Relaxed structures from a DFT study of the aqueous cleavage of the In-O bond of In(OH)2(H2O)-OIn(OH)2(H2O) (a cluster model of In2O3) by OH⁻; 3 further explicit waters, hydrolysis

They can include metastable forms and fragments. Learned potentials proposed many of the starting structures.

The products' complex (15 H, 2 In and 11 O atoms, charge -1, singlet), relaxed in B3LYP-D4 in a continuum of water:
28
pbc="F F F"
O 1.542 0.917 -1.294
In -0.197 1.973 -0.709
O -1.209 1.507 -2.533
O 0.888 2.074 1.355
O -1.793 1.075 0.353
In 0.759 -1.981 1.054
O 2.795 -2.531 0.985
O 0.745 -1.498 -1.083
O 0.142 -3.872 1.649
O -1.453 -1.394 0.895
O 0.96 -0.31 2.325
O -1.562 -1.101 -2.401
O -0.093 4.051 -0.7
H 2.251 1.068 -0.65
H -0.64 1.708 -3.29
H 0.404 2.622 1.991
H 0.913 1.131 1.757
H 3.322 -1.765 0.713
H 1.131 -0.548 -1.195
H -0.826 -3.912 1.661
H -1.464 -0.097 -2.48
H -1.866 1.497 1.221
H 1.806 -0.388 2.792
H -1.591 -0.392 0.677
H -0.156 -1.443 -1.512
H -2.335 -1.233 -1.832
H -0.554 4.392 -1.482
H -1.918 -1.55 1.732

The reactants' complex (15 H, 2 In and 11 O atoms, charge -1, singlet), relaxed in B3LYP-D4 in a continuum of water:
28
pbc="F F F"
O -3.513 2.061 0.633
In -1.825 1.122 -0.125
O -0.623 2.797 0.93
O -0.741 1.717 -1.83
O -0.609 -0.139 1.102
In 1.567 -0.309 0.777
O 1.121 -0.099 -1.488
O 1.806 -0.724 2.847
O 1.722 1.839 0.78
O 0.89 -2.566 0.379
O 3.505 -0.866 0.127
O -0.708 -2.149 -1.74
O -2.682 -0.614 -1.035
H -4.288 1.522 0.413
H -0.874 2.879 1.863
H -0.416 2.623 -1.718
H 0.489 0.672 -1.659
H 0.587 -0.881 -1.76
H 2.729 -0.966 3.011
H 0.358 2.454 0.925
H 2.285 2.117 1.517
H -1 -1.024 1.158
H 4.032 -1.089 0.908
H 0.279 -2.568 -0.405
H -1.526 -1.584 -1.516
H -0.968 -2.773 -2.433
H -3.257 -0.361 -1.774
H 1.659 -3.093 0.112
